{"formula": "h-boron nitride", "sg": "P63/mmc, #194", "xc": "LDA", "remark": "doubtful", "reciprocal of the direction-averaged inverse hole effective mass [m₀]": 1.108}